HSE06 hybrid DFT predicts that O vacancy with added F near the amorphous HfO$_2$/amorphous Al$_2$O$_3$ interface (in the amorphous HfO$_2$, 5.5 Å away from interface 1) (remark: one site in one model; includes a wider rearrangement of the stack; not checked against measurements) has a binding energy versus interstitial F 5.2 Å into amorphous HfO$_2$, positive if bound, n-type limit with E$_F$ at the a-HfO$_2$ CBM of -1.23 eV.